1. amorphous In-Ga-Zn oxide (In:Ga:Zn = 2:3:1), Ga atom (bonded to 5 O at 1.87 to 2.12 Å), defect-free, quenched sample 4: r2SCAN with semicore states (remark: such values missed their lab check; a learned potential made the glass) NQCC C_Q for Ga-71 13.4 MHz
2. near-interface V_In at the cation-terminated In0.5Ga0.5As(001)/Al2O3 interface, within the In0.5Ga0.5As layer, 0.3 Å from its lower (001) face (cation-terminated) adjoining Al2O3 at interface 2, first shell 2 As + 3 O: r2SCAN meta-GGA (remark: one site in one model; includes a wider rearrangement of the stack; not converged with the cell's size; the same calculation in HSE06 missed its lab check) effective U for charge state -2 -0.48 eV
3. orthorhombic zirconium disilicide [Cmcm], migration of the argon interstitial, Ar on the Si site with that atom kicked out in the ground state, along the fastest diffusion direction, [100]: RPBE + harmonic transition-state theory on rescaled r2SCAN geometries and vibrations (remark: not checked against measurements; the small cell strains the saddle, raising its energy; one saddle of the network is mostly a move of host atoms, with an assumed prefactor; most of the impurity would be trapped at vacancies, so a measured diffusivity would be lower; reaching this path from the most stable site may cost more) log10 diffusivity (m²/s, T = 100 °C) -16.5, log10 diffusivity (m²/s, T = 400 °C) -12.3, log10 diffusivity (m²/s, T = 800 °C) -10.4, apparent activation energy of the diffusion coefficient at 400 °C 0.69 eV, log10 D_0 (D_0 in m²/s, T = 400 °C) -7.1
4. α-cristobalite SiO2(101) slab with 4.9 single Si–OH groups per square nanometer of surface, reaction Sn-O-H* + Ti(OMe)4 → Sn-O-Ti(OMe)3* + MeOH (next cycle's ligand exchange; following O-H* + SnCl4 → O-SnCl3* + HCl and then O-SnCl3* + H2O → O-SnCl2(OH)* + HCl and then O-SnCl2(OH)* + H2O → O-SnCl(OH)2* + HCl and then O-SnCl(OH)2* + H2O → O-Sn(OH)3* + HCl; the grafted Sn is bonded to one O and one OH of the surface), calculated in a cell of 1.63 square nanometers: r2SCAN+rVV10 (remark: other bonds change too; the starting surface has a lower form; charges from the smooth valence density) net Bader charge of the reacting H at the TS 0.64 e, net Bader charge of the reacting Ti at the TS 2.27 e
5. N on O's site near the interface of amorphous SiO2 on amorphous InGaZnO4, 6.5 Å into the amorphous InGaZnO4 from interface 1, at a site bonded to 1 Ga + 1 In + 1 Zn: r2SCAN meta-GGA (remark: one site in one model; includes a wider rearrangement of the stack; not converged with the cell's size; an unsure charge correction; the same calculation in HSE06 missed its lab check) effective U for charge state +3 -0.61 eV
6. InGaZnO4 (amorphous, quench rate = 3 K/ps), Ga atom (bonded to 4 O; 3.35 Å from the defect) at an O vacancy with one H 2.1 Å away (charge -1; as H on metal; the missing O was bonded to 2 In, 1 Ga and 1 Zn; the metals nearest to the vacant site are In at 1.3 Å, In at 2.1 Å, Ga at 2.3 Å, Zn at 2.7 Å and Ga at 3.4 Å): HSE06 on r2SCAN geometries (remark: such values missed their lab check; a learned potential made the glass; metals trap two of the electrons, and in HSE06 such forms are almost never as stable as charge +1) NQCC C_Q for Ga-71 -22.2 MHz
7. Si3H8* ⟶ SiH3SiHSiH3* + H* on a 5.1 nm⁻² F-precovered, Si-terminated IrSi(011) surface (b < a < c), 1.57 nm² of surface per periodic cell: harmonic transition-state theory on rev-vdW-DF2 (remark: this method missed its lab check on clean surfaces' barriers; any barrier to entering the layer is left out; the saddle is mainly another motion than the bond's breaking) log10 of the reactive sticking coefficient at 300 °C, neglecting site blocking by the layer 0.0
8. cubic gallium mononitride [F-43m], tensile axis ∥ [110], all other σ_ij = 0: r2SCAN meta-GGA stiffness of the softest long-wavelength acoustic mode at a tensile strain of 22.5% 9.1 GPa
9. gas-phase protolysis Rh(EtCp)(cod) + HCOOH → Rh(HCOO)(cod) + EtCpH, EtCpH: 1-ethylcyclopentadiene, cod: 1,5-cyclooctadiene: ωB97M-V//ωB97X-D3(BJ) (remark: this method missed its lab check on activation energies; part of the path wasn't followed, so the barrier may be higher) Δ‡H at 298 K (singlet PES, referenced to separated reactants) 104.6 kJ mol⁻¹
10. SiH3 on Si-terminated tetragonal MoSi2(112) with 16.9 preadsorbed F atoms per nm², 1.24 nm² of surface per periodic cell: rev-vdW-DF2 (remark: the surface itself rearranges; the layer rearranges into a higher form than its reference, and a lower one may exist; the layer has a lower arrangement that the search missed; may include a further rebuilding of the surface) Bader net charge Q_ads 0.35 e, adsorbate-induced work function change -0.26 eV, maximum harmonic vibrational wavenumber of the adsorbate 2217 1/cm
11. reaction Ni(CH2CHCH2)(Cp)* → Ni(CH2CCH2)(Cp)* + H* on Ni-terminated δ-Ni2Si(100) (axes b < a < c) precovered with 5.7 CH3 per nm², 1.05 nm² of surface per periodic cell: harmonic transition-state theory on optB88-vdW//rev-vdW-DF2 (remark: the same calculation in rev-vdW-DF2 missed its lab check on clean surfaces' barriers; the layer rearranges into a higher form than its reference, and a lower one may exist; may be too fast, as any rise to the separated fragments isn't counted) decadic logarithm of the forward rate coefficient in s⁻¹ at 200 °C 5.0, decadic logarithm of the forward rate coefficient in s⁻¹ at 300 °C 6.4, decadic logarithm of the forward rate coefficient in s⁻¹ at 400 °C 7.4
12. bare wz-ZnO(10-10), recoil ejection of Zn from the surface, 1.34 nm² slab at 0 K, Zn launched at 9.847 eV along the outward normal from 0.34 Å below the top atom, 3 bonds to substrate O, single run: r2SCAN molecular dynamics peak pull-back force F_max(Zn) 4.26 eV/Å, upward shift of the zinc atom where the force is largest 1.50 Å, ejection angle from the surface normal as the Zn clears the surface 56 degrees, tangential kinetic energy of the zinc atom as it breaks free of the surface 0.76 eV, instantaneous kinetic energy of the substrate atoms as the Zn breaks clear 1.34 eV, largest displacement of any substrate atom when the zinc atom breaks free of the surface 0.56 Å
13. gas-phase silylation Sc(Me-amd)Cp2 + SiH4 → Sc(SiH3)Cp2 + HMe-amd, HMe-amd: N,N'-dimethylacetamidine, Me-amd: N,N'-dimethylacetamidinate: r2SCAN-D4//ωB97X-D3(BJ) (remark: not checked against measurements) enthalpy change of the reaction at 298 K 182.7 kJ mol⁻¹
14. amorphous Ga-Zn oxide (Ga:Zn = 1:2), Zn atom (neighbours O at 1.89, 1.90 and 1.95 Å; nearest metal Zn at 2.83 Å; 2.84 Å from the defect) at an O vacancy (charge +2; the missing O was bonded to 4 Zn; nearest metals Zn at 2.2 Å, Zn at 2.6 Å, Zn at 2.8 Å, Ga at 3.1 Å and Zn at 3.3 Å): LAK ΔSCF on r2SCAN geometries (remark: not checked against measurements; a learned potential made the glass; includes a lasting rearrangement of the glass; without the cell's charged background, about 0.2 eV higher per unit of positive charge) ΔBE(Zn 2p) relative to the Zn mean in the defect-free film 0.23 eV
15. SiC (4H polytype, (0001) surface, each top Si singly H-terminated), etch step (*C)2Si(OH)2 + H2O(g) → (*C)Si(OH)3 + *CH (H2O breaking the Si-C back bond; once the site has reacted with 1 H2O), computational cell spanning 0.98 nm² in the surface plane: rev-vdW-DF2//r2SCAN+rVV10 (remark: r2SCAN+rVV10 missed its lab check on barriers; on the hexagonally stacked one of this polytype's two terraces) activation barrier relative to the adsorbed reactants 2.26 eV, transition-state energy relative to the separated reactants 1.87 eV, activation energy of the reverse reaction 2.28 eV
16. monoclinic zirconium(IV) oxide [P21/c], complex formed by fluorine substituting for oxygen and calcium substituting for zirconium, charge 0, spin 1/2, on the O site with 3 Zr at a mean 2.09 Å, about C1 symmetry, nucleus: F with 2 Zr at 2.11 to 2.25 Å and 1 Ca at 2.23 Å, part of the defect, 2.95 Å from the atom with the most spin: PBEsol on HSE06 geometries (remark: this charge is never the stable one) net spin within the atom's Voronoi cell 0.001 electrons
17. Cl loss from adsorbed CoCl2 to give CoCl* and Cl* on the Al/Co termination of CoAl(110) after preadsorption of 5.5 C2H5/nm², 0.91 nm² of surface per periodic cell: harmonic transition-state theory on r2SCAN+rVV10//rev-vdW-DF2 (remark: the same calculation in rev-vdW-DF2 missed its lab check on clean surfaces' barriers; the energy of spin polarization is rev-vdW-DF2's; the program warned about an electronic state; the layer rearranges into a higher form than its reference, and a lower one may exist; the saddle has no imaginary mode on a rigid slab; the search may have missed a lower arrangement of the layer; the slab's lower magnetic state isn't used; may be off by tenths of an eV, from the treatment of spin) log₁₀(k_−1/s⁻¹), reverse step, per site with θ = 1 for each reacting adsorbate, T = 300 °C 3.4
18. reaction 2 MoF5(g) + 10/3 (CH3)3CNH2(g) → Mo2N(s) + 10/3 CH3C(CH2)CH3(g) + 7/6 N2(g) + 10 HF(g): RPBE//rev-vdW-DF2 (remark: this method missed its lab check, putting depositions too far uphill) reaction energy from total electronic energies 4.75 eV, reaction Gibbs energy at 200 °C with all gaseous species at partial pressures of 1 bar -1.91 eV, reaction Gibbs energy at 300 °C with all gaseous species at partial pressures of 1 bar -3.16 eV, reaction Gibbs energy at 400 °C with all gaseous species at partial pressures of 1 bar -4.41 eV
19. antiparallel heterostructure with CdI2-type ZnBr2 as the upper layer and SnSe2 as the lower layer, AbC BaC stacked, stacking written from the bottom layer up, anion sites capitalized, lattice mismatch fully accommodated by strain: rev-vdW-DF2 (remark: not checked against measurements; sensitive to the choice of valence shells) stacking energy with respect to AbC AcB 2.33 meV per unit cell, vertical separation between the closest atomic planes of neighboring layers 3.181 Å
20. indium gallium oxide (amorphous, 1 In per 2 Ga), In atom (with a share of the trapped electrons; neighbours O at 2.09, 2.13, 2.17 and 2.32 Å; nearest metal Ga at 2.59 Å; 1.65 Å from the defect) at an O vacancy (charge 0; the missing O was bonded to 3 In and 1 Ga; nearest metals In at 1.7 Å, Ga at 2.1 Å, In at 2.3 Å, In at 2.4 Å and Ga at 3.0 Å): HSE06 on r2SCAN geometries (remark: such values missed their lab check, which had only other elements; a learned potential made the glass) nuclear quadrupole interaction constant C_Q(¹¹⁵In) -259 MHz, η_Q 0.41
21. Ge(100)-(2×1), with one H on each dimer atom, etch step (*Ge)GeF3 → *GeF + GeF2(g) (GeF2 leaving; once the site has reacted with 2 HF), 1.28 nm² cell: HSE06-D3(BJ)//r2SCAN+rVV10 (remark: its k-points omit Γ, so the gap may be too wide; may include the relief of strain in an etched pit) calculated band gap E_g of the thin slab after reaction (surface states included, any gas-phase product removed) 1.89 eV, highest occupied orbital energy ε_HOMO of the slab relative to E_vac (post-step, any volatile product removed) -5.29 eV, slab LUMO energy vs. vacuum after reaction, with any gas-phase product removed -3.40 eV
22. interstitial hydrogen near the interface of SiO2 with Si0.75Ge0.25(110) pseudomorphically strained to Si, 0.3 Å into the Si0.75Ge0.25 from interface 1, bonded to 2 Si at charge +1, bonded to 1 Si at charge -1, Fermi level at the VBM of Si0.75Ge0.25, against H2 molecules: HSE06 hybrid DFT (remark: one site in one model; not checked against measurements) E^f (q = +1) 0.71 eV, E^f (q = -1) 1.76 eV
23. baddeleyite-type hafnium(IV) oxide, complex formed by a vacancy on the oxygen sublattice and lutetium substituting for hafnium, 3-coordinate O site, mean O–Hf bond length 2.08 Å, spin-only moments 0 μB (charge +1) and 1 μB (charge 0), charge 0 in a higher-lying local minimum: r2SCAN meta-GGA offset ΔQ of the potential energy curve minima for charge states +1 and 0 3.64 amu^½ Å, maximum atomic displacement between charge states +1 and 0 0.26 Å
24. added K atom in a-Ta3N5, charge state +1, E_F at midgap, averaged over the lowest-energy site of each cell: HSE06 on r2SCAN geometries (remark: not checked against measurements; a learned potential made the glass; the glass settled further in some cells) formation energy with μ_K set to the energy of an isolated K atom -2.91 eV